DFT (PBE) run on ordered Zr₀.₅Ti₀.₅AlSb [F222] finished: lattice constant a = 5.451 Å, lattice constant b = 9.292 Å, lattice constant c = 9.485 Å